DFT results

Cs2LiAs (Cmcm) was studied in r2SCAN+rVV10 shifted to the HSE06 gap, where its calculated onset above band gap equals 0.42 eV, its onset of direct absorption at 10 per μm equals 2.31 eV, its direct absorption at 589 nm equals 3.6 per μm and its efficiency of an ideal solar cell 0.5 μm thick by direct absorption equals 17.6 %.